Compound  Symmetry  Functional  Re εr at 633 nm wavelength  Imaginary dielectric function ε2(633 nm)
NdMg5Ni  Cmcm, no. 63  r2SCAN meta-GGA  -12  22
Cr3Fe3GeAs2  P-62m, no. 189  r2SCAN meta-GGA  6.1  16
Y4MgCu5  P4/mmm, no. 123  r2SCAN meta-GGA  -5.6  9.9
La3Ni7B2  R-3m, no. 166  r2SCAN meta-GGA  1.9  22
BaRu4P12  Im-3  r2SCAN meta-GGA  13  3.6
La4ZrN5  I4, no. 79  r2SCAN meta-GGA  6.5  2.2
ZrZn11Ga  C2/m  r2SCAN meta-GGA  11  35
Ca2Ir3PdAs4  P-4m2, no. 115  r2SCAN meta-GGA  -5.1  9.9
Zr6Ni20P13  P-6, no. 174  r2SCAN meta-GGA  2.4  18
Li2PdAuCd4  P4/mmm, no. 123  r2SCAN meta-GGA  -14  4.6
YAu4Ge2  Cmmm  r2SCAN meta-GGA  -4.3  17
Au3ZnGa2  Pmmn, no. 59  r2SCAN meta-GGA  -12  31
Cs2PdAt6  Fm-3m  r2SCAN+rVV10  -0.20  1.9
YAu6In  C2/m  r2SCAN meta-GGA  -15  17
Ni2RhCu  P4/mmm  r2SCAN meta-GGA  -19  23
Ba4PdZn3  Pmm2, no. 25  r2SCAN meta-GGA  -6.7  9.8
In8Sn3  C2/m  r2SCAN meta-GGA  -38  24
W5Sb4  I4/m  r2SCAN meta-GGA  5.7  16
MnPt3  P6_3/mmc, no. 194  r2SCAN meta-GGA  -6.3  19
LaYPt4Ge4  P4mm  r2SCAN meta-GGA  -4.2  13
Sc3ZrBi4  Cmmm  r2SCAN+rVV10  10  18
MgIr6Al5  Immm  r2SCAN meta-GGA  1.5  15
Mg3Ag3Al2  Immm, no. 71  r2SCAN meta-GGA  -26  20
TiPd2Pt  Cmcm, no. 63  r2SCAN meta-GGA  5.9  42